Q: What does HSE06 give for Sc<sub>2</sub>(BO<sub>3</sub>)F<sub>3</sub> (P321)?
A: The formation energy per atom is -3.62 eV per atom.